First-principles data

## Mo(110)/w-Al0.67Sc0.33N(0001)/Mo(110) capacitor in short circuit, 8 cation planes thick, ordered alloy with zigzag chains of the rarer cation, bcc Mo strained to fit the film, single domain, with Y in place of all the outermost cations at its top interface, at the top electrode
TASK on r2SCAN+rVV10 geometries results
remark: the same calculation in r2SCAN+rVV10 missed its lab check; an interface reacted; carriers spilled into the film in r2SCAN+rVV10, so barriers and fields reflect a pinned band edge, not the interface; includes any change in the interface's bonding
electron barrier change ΔΦn upon polarization switching (away from the electrode minus toward it): -2.60 eV

## (001)-oriented polar orthorhombic Hf0.5Zr0.5O2 (space group Pca2_1) between short-circuited titanium-terminated TiN(111) electrodes, 8 cation planes thick, ordered alloy, rock-salt TiN strained to fit the film, abrupt single-domain model, polarization counted from cubic fluorite, with 1/2 O removed for each outermost cation at its top interface, at the top electrode
LDA on r2SCAN+rVV10 geometries results
remark: the same calculation in r2SCAN+rVV10 missed its lab check; includes any change in the interface's bonding
electron barrier change ΔΦn upon polarization switching (away from the electrode minus toward it): 0.57 eV

## Ru/o-ZrO2/Ru stack in short circuit ((111)-oriented Pca2_1 film, (0001)-oriented metal), 6 cation planes thick, hcp Ru strained to fit the film, abrupt single-domain model, polarization counted from cubic fluorite, with 1/2 O removed and 1/2 N added for each outermost cation at its top interface, at the top electrode
PBEsol on r2SCAN+rVV10 geometries results
remark: the same calculation in r2SCAN+rVV10 missed its lab check; includes any change in the interface's bonding
electron barrier change ΔΦn upon polarization switching (away from the electrode minus toward it): 0.08 eV

## W/o-Hf0.5Zr0.5O2/W stack in short circuit ((001)-oriented Pca2_1 film, (110)-oriented metal), 8 cation planes thick, ordered alloy, bcc W strained to fit the film, abrupt single-domain model, polarization counted from cubic fluorite, with 1/6 O added for each outermost cation at its top interface, at the bottom electrode
PBEsol with a finer k-mesh on r2SCAN+rVV10 geometries results
remark: the same calculation in r2SCAN+rVV10 missed its lab check; includes any change in the interface's bonding
electron barrier change ΔΦn upon polarization switching (away from the electrode minus toward it): -0.42 eV

## a shorted capacitor of polar (Pca21) Hf0.5Zr0.5O2 (001) between Mo(110) electrodes, 8 cation planes thick, ordered alloy, bcc Mo strained to fit the film, abrupt single-domain model, polarization counted from cubic fluorite, with 1 O removed for each outermost cation at its top interface, at the bottom electrode
PBEsol with a finer k-mesh on r2SCAN+rVV10 geometries results
remark: the same calculation in r2SCAN+rVV10 missed its lab check; includes any change in the interface's bonding
electron barrier change ΔΦn upon polarization switching (away from the electrode minus toward it): -0.20 eV

## shorted parallel-plate capacitor made of (0001)-oriented WZ Al0.67Sc0.33N and (111)-oriented, titanium-terminated TiN electrodes, 8 cation planes thick, ordered alloy with zigzag chains of the rarer cation, rock-salt TiN strained to fit the film, single domain, with 1/3 F added for each outermost cation at its top interface, at the bottom electrode
LDA on r2SCAN+rVV10 geometries results
remark: the same calculation in r2SCAN+rVV10 missed its lab check; the electrode is strained by up to 5.6%; an interface reacted; a band edge is near the Fermi level in r2SCAN+rVV10, so carriers may spill into the film; includes any change in the interface's bonding
electron barrier change ΔΦn upon polarization switching (away from the electrode minus toward it): -1.08 eV